Simulation summary

Calculations on LaPd5Al4 (space group P4/mmm) with PET-OMat-S (machine-learned potential) yield an E_form of -0.8 eV atom⁻¹.

Calculations on tetragonal CrPt4Au3 (space group I4/mmm) with r²SCAN (remark: doubtful: it includes the strain energy of another functional's geometry) yield an E_form of -0.1 eV atom⁻¹.

With BEEF-vdW, we obtain for FeNiAs (space group P-62m) (remark: not the ground state; doubtful) an E_form of -0.1 eV atom⁻¹.

Calculations on tetragonal TiTaNiSi5 (space group P4/mmm) with SevenNet-0 (machine-learned potential) yield an E_form of -0.3 eV atom⁻¹.

With PBEsol, we obtain for rhombohedral Ti2PbN (space group R-3m) an E_form of -1.1 eV atom⁻¹.

With BLYP, we obtain for orthorhombic Pb5Sn2Se7 (space group Immm) (Immm site ordering, fraction of unlike pairs = 48%) (remark: doubtful: it includes the strain energy of another functional's geometry) an E_form of -0.6 eV atom⁻¹.

With r²SCAN, we obtain for tetragonal Ni6RhCo (space group P4/mmm) (remark: doubtful: it includes the strain energy of another functional's geometry) an E_form of 0.0 eV atom⁻¹.

With PBEsol, we obtain for orthorhombic SrCuMnGe2 (space group F222) (F222 ordering) (remark: not the ground state) an E_form of -0.3 eV atom⁻¹.

With SCAN, we obtain for Na2HCl (space group P4/mmm) an E_form of -1.1 eV atom⁻¹.

With r2SCAN+SOC, we obtain for Ga7P2Bi4Sb (space group R3m) (remark: doubtful: it includes the strain energy of another functional's geometry) an E_form of -0.1 eV atom⁻¹.

With MACE-MPA-0 (machine-learned potential), we obtain for orthorhombic V3InN (space group Cmcm) an E_form of -0.5 eV atom⁻¹.

Calculations on rhombohedral CaCu2In (space group R-3m) with HSE06 yield an E_form of -0.2 eV atom⁻¹.

Calculations on cubic Mg4La4CdHg3In4 (space group P-43m) with HSE06 yield an E_form of -0.5 eV atom⁻¹.

Calculations on hexagonal Ag12Al5In (space group P-62m) with GAM yield an E_form of 0.0 eV atom⁻¹.

With r2SCAN-L, we obtain for Zr4InCdC2 (space group P-6m2) (remark: doubtful: it includes the strain energy of another functional's geometry) an E_form of -0.7 eV atom⁻¹.

With PET-OMat-S (machine-learned potential), we obtain for monoclinic BaSrCo2Rh4In8 (space group P2/m) an E_form of -0.2 eV atom⁻¹.